DFT results

Task: estimate the HSE06 hybrid DFT result for Ga-site In adjacent to Ga-site Mg in β-gallia (charge 0, spin 1/2, on the Ga site with 6 O at a mean 2.00 Å and the Ga site with 6 O at a mean 2.00 Å, about C1 symmetry, nucleus: Ga with 4 O at 1.81 to 1.91 Å, 1.91 Å from the atom with the most spin) (remark: the isotropic part lacks core polarization).
Answer: gallium-69 contact hyperfine constant -77.6 MHz and Ga-69 dipolar hyperfine constant A_dip (A∥ = A_iso + 2A_dip) 2.22 MHz

Task: estimate the HSE06 hybrid DFT result for Ga-site Cd adjacent to Ga-site Si in hexagonal gallium(III) nitride (charge +1, spin 1/2, about C1 symmetry, nucleus: Ga with 4 N at 1.93 to 1.97 Å, 5.16 Å from the atom with the most spin) (remark: the isotropic part lacks core polarization).
Answer: gallium-69 contact hyperfine constant -18.1 MHz and Ga-69 dipolar hyperfine constant A_dip (A∥ = A_iso + 2A_dip) 2.49 MHz